Computed values

[ωB97X-D3(BJ)] transition state of the gas-phase protolysis TaCp(CO)4 + PH3 → Ta(PH2)(CO)4 + CpH, on the singlet surface: forming H–C bond length = 1.33 Å, Mayer bond index for the forming H-C bond = 0.49
[r²SCAN-D4//ωB97X-D3(BJ)] gas-phase electron-impact dissociative ionization e + MoCl₅(NiPr₂) → MoCl₅⁺ + NiPr₂ + 2e (remark: not checked against measurements): reaction threshold energy from thermochemistry at 0 K = 9.94 eV
[HSE06 ΔSCF] a-HfO₂/a-InGaZn₄O₇ stack, O atom (bonded to 1 Ga at 1.97 Å, 2 Zn at 1.98 to 2.06 Å and 1 In at 2.14 Å; 2.6 Å from the defect's centre; 3.5 Å into the amorphous InGaZn4O7 from the interface) at an O vacancy (charge 0; 2.7 Å into the amorphous InGaZn4O7 from the interface) in a stack (remark: atoms' shifts narrowly missed their lab check; one small model of the interface): O 1s chemical shift relative to the same atom in the absence of the defect = -0.36 eV
[r²SCAN+rVV10] isolated Co adatom on Cu(100) with 25% Ga in the top layer (remark: the added element's arrangement is assumed): nearest-neighbor Cu distance at the saddle point of the minimum-barrier hop = 2.30 Å, zTS − z_top(clean) for the lowest-barrier hop = 1.76 Å, Bader charge at the transition state for the most favourable hop = 0.13 e, absolute value of the Hirshfeld-projected spin moment on the adatom, easiest-hop TS = 2.13 μB
[HSE06 on r²SCAN geometries] amorphous Ga-Zn oxide (Ga:Zn = 5:1), O atom (bonded to 2 Ga and 2 Zn at 1.81 to 2.25 Å), defect-free, quenched sample 8 (remark: such values missed their lab check; a learned potential made the glass; the sign means little, as η is near 1): ¹⁷O QCC (C_Q) = -2.89 MHz
[B3LYP-D4/C-PCM] the third transition state in the aqueous oxidation of the Si-Ge bond of Si(OH)-Ge at a corner of a ten-atom cage cut from silicon and capped with H, as on a (111) face, with Si elsewhere (a cluster model of SiGe) by H2O2, 3 further explicit waters, etchant at 1 mol/L, multistep oxidation; at this point: Ge-O forms, Si-Ge breaks, O-O breaks and 3 H transfers: Si–Ge distance to the leaving group = 2.584 Å, imaginary-mode frequency νi (magnitude) = 363 cm⁻¹
[r²SCAN] Au on W's site in amorphous W36Si14N50, mean over sites (remark: not checked against measurements; a learned potential made the glass; the glass settled further at some sites): substitutional formation energy referenced to bulk Au and bulk W = 1.25 eV
[ωB97X-D3(BJ)] gas-phase protolysis MoHCp(CO)3 + CH3OH → MoH(CH3O)(CO)3 + CpH: distance between the newly bonded H and C atoms in the second product = 1.11 Å, Mayer bond order (MBO) of the newly formed H–C bond in the second product = 0.92
[r²SCAN on r²SCAN+rVV10 geometries] (NH₂ + H)/Si(100)-(2×1) (one pair per dimer, all NH₂ on one side of the row), adsorbed product of the step N-H* + SiH2Cl2 → N-SiH2Cl* + HCl, coverage 0.85 × 10¹⁴ cm⁻² (remark: the product may have lower forms): vacuum level (VL) shift due to the adsorbate, referenced to the adsorbate-free surface = 0.35 eV
[HSE] an O vacancy near the interface of amorphous La2O3 on amorphous SiO2, 5.8 Å into the amorphous La2O3 from interface 2, at a site bonded to 3 La (remark: one site in one model; shallow levels aren't counted; a lower structure may be missing): equilibrium trap charge state with EF at Ev of a-La₂O₃ = 2 e, stable charge state at the CBM of amorphous La₂O₃ = 0.00 e
[r²SCAN+rVV10//rev-vdW-DF2] NH₃* → NH₂* + H* on Ru(101̄5) at a DMBD precoverage of 1.2 nm⁻², 1.69 nm² cell, dmbd: 2,3-dimethylbutadiene (remark: the same calculation in rev-vdW-DF2 missed its lab check on clean surfaces' barriers): ETS − EIS, with the adsorbed reactant as initial state = 0.75 eV, activation energy of the reverse reaction from the separately adsorbed products = 1.55 eV
[r²SCAN+rVV10] anatase TiO2 with 2 Ga for Ti and 1 O vacancy in 24 formula units, lowest arrangement found, stress-free, space group Pm (remark: not checked against measurements): shortest bond distance involving titanium = 1.776 Å, largest titanium shift from the ideal position = 0.24 Å, shortest bond distance involving gallium = 1.878 Å